Computed values

According to LAK on r²SCAN geometries, a Zn atom (bonded to 4 O at 1.90 to 2.00 Å) in amorphous InGaZnO4 cooled from the melt at 270 K/ps (melt-quench model no. 1, without defects) (remark: such values missed their lab check; a learned potential made the glass) has a zinc-67 quadrupolar coupling C_Q of -21.6 MHz.